{"compound": "ordered Ti0.5Zr0.5O2", "space_group": "Pc, no. 7", "method": "DFT-PBE", "mean Ti–neighbor distance (7 nearest neighbors) [Å]": 2.149}
{"compound": "Sn2SiGe3", "space_group": "P3m1", "method": "DFT (r2SCAN)", "electronic density of states near the Fermi level (within about 0.4 eV) [states/eV per atom]": 0.054}
{"compound": "W2Mo2Ge3Si5", "space_group": "Pm, no. 6", "system": "neutral Si on the W site (Si_W) (next to 4 Ge and 6 Si), periodic cell with 24 atoms", "method": "optB88-vdW", "electronic density of states near the Fermi level (within about 0.4 eV) [states/eV per atom]": 0.329}
{"compound": "t-hafnia", "system": "N substitutional on O (N_O), biaxial ε∥ = +1% on (001), 12.5% N", "method": "DFT-PBE", "net spin magnetization integrated over the cell [Bohr magnetons]": 1, "largest single-site spin moment (m_max) [Bohr magnetons]": 0.504}
{"compound": "NiCuAl3", "space_group": "P3m1, no. 156", "method": "MACE-MPA-0 (machine-learned potential)", "elastic constant C44 [GPa]": 74.14}
{"compound": "ordered WS1.2Se0.8", "space_group": "Cm, no. 8", "method": "PBE+D3(BJ)", "remark": "doubtful", "electron band mass [mₑ]": 0.53}
{"compound": "WPtPd", "space_group": "Imm2", "system": "(100) surface, 4.1 Å film", "method": "DFT-PBE", "remark": "doubtful: it includes the strain energy of another functional's geometry", "surface energy per unit area [J/m^2]": 2.34}
{"compound": "Nb3Te4", "space_group": "P63/m", "system": "neutral Te vacancy (6-fold site), 28-atom cell", "method": "DFT (r2SCAN)", "electronic density of states near the Fermi level (within about 0.4 eV) [states/eV per atom]": 0.406}
{"compound": "layered hexagonal aluminum nitride", "system": "Si substitutional on Al (Si_Al), 1 in every 16 substituted", "method": "DFT-PBE", "remark": "doubtful: it includes the strain energy of another functional's geometry", "substitution energy [eV]": 3.34}
{"compound": "ordered In0.5Al1.5O3", "space_group": "R3, no. 146", "system": "Sn substitutional on In (Sn_In), 1 in every 4 substituted", "method": "DFT (LDA)", "remark": "doubtful: it includes the strain energy of another functional's geometry", "substitution energy [eV]": 1.85}
{"compound": "ZrTaC2", "space_group": "P4/mmm, no. 123", "system": "Mo substitutional on Ta (Mo_Ta), -1.6% biaxial strain in the (001) plane, 1/8 doping", "method": "DFT-PBE", "electronic density of states near the Fermi level (within about 0.4 eV) [states/eV per atom]": 0.262}
{"compound": "HfWN2", "space_group": "P-6m2, no. 187", "system": "(11-20) surface, 4.4 Å thin film", "method": "PET-MAD-S 1.6 (machine-learned potential)", "surface energy per unit area [J/m^2]": 2.69}